Computed values

| Formula | Space group | System | Theory | Remark | Result |
|---|---|---|---|---|---|
| MgCu2Te2 | R-3m | - | TASK | - | theoretical E_g (direct) 1.952 eV |
| Hf2ZrTe5Se | Cm | - | HSE06+D3(BJ) | - | formation energy from the elements -1.1 eV atom⁻¹ |
| NiCoSi2 | P21 | - | r²SCAN | - | electronic density of states near the Fermi level (within about 0.2 eV) 0.388 states/eV per atom |
| MgCuO2 | P4/mmm | - | PBEsol+D4 | - | theoretical energy band gap 0.0 eV |
| NaTlFe2S4 | Cm | - | PET-OMat-S (machine-learned potential) | not the ground state | ω_max(Γ) of the simulation cell 426.9 cm^-1 |
| Mg2Cd3S2Te3 | Imm2 | - | r²SCAN | - | hole conductivity effective mass (directional harmonic mean) 0.531 m0 |
| CaMgTi4O8 | Amm2 | - | GGA-PBEsol | - | electronic density of states near the Fermi level (within about 0.4 eV) 0.418 states/eV per atom; Voigt–Reuss–Hill shear modulus 91.20 GPa; polycrystalline Young's modulus (Hill) 237.4 GPa; ω_max(Γ) of the simulation cell 602.9 cm^-1; formation energy referenced to the Cmcm phases of CaTi2O4 and MgTi2O4 10.28 meV per atom; Poisson's ratio (Hill) 0.302 |
| BaLaCa2Pt | P4/mmm | - | GGA-PBEsol | - | in-plane ρ_0 × λ (⊥ c) 29.22 10⁻¹⁶ Ω m²; product of resistivity and electron mean free path along the c direction 23.04 10⁻¹⁶ Ω m²; Poisson's ratio (Hill) 0.281; longitudinal sound speed in the polycrystalline material 3.353 km s⁻¹; shear sound speed (polycrystalline) 1.850 km s⁻¹; Debye temperature (elastic) 183.7 K |
| WMo3 | Immm | - | HISS | - | average volume per atom 15 Å³/atom |
| Co3Zn | P4/mmm | - | rev-vdW-DF2 | - | electronic density of states near the Fermi level (within about 0.2 eV) 1.197 states/eV per atom; mean magnitude of the group velocity on the Fermi surface 2.494 10⁵ m/s; spin polarization P close to the Fermi level -68.03 %; largest local magnetic moment (spin contribution) 1.605 Bohr magnetons |
| TaMoB2 | C2 | - | r²SCAN | - | electronic density of states near the Fermi level (within about 0.4 eV) 0.337 states/eV per atom |
| Ag2GaAlO4 | Pmma | - | r²SCAN+D3(BJ)-ATM | - | formation energy from the elements -1.8 eV atom⁻¹ |
| MoPt2Au2 | P-3m1 | - | PBEsol+DMFT | - | largest local d moment surviving at long times in the paramagnet 0.172 Bohr magnetons; max. instantaneous d moment 1.782 Bohr magnetons; m*/m_band 1.069 |
| Zr4InO2S | P-6m2 | - | GGA-PBEsol | - | average volume per atom 16 Å³/atom |
| La2FeZnO6 | R-3 | at 10 GPa | GGA-PBEsol | - | electronic density of states near the Fermi level (within about 0.2 eV) 0.528 states/eV per atom; spin polarization P close to the Fermi level -100 %; largest local magnetic moment (spin contribution) 1.607 Bohr magnetons |
| SrCaPt2Cd | Imm2 | - | r²SCAN+SOC | - | electronic density of states near the Fermi level (within about 0.2 eV) 0.420 states/eV per atom |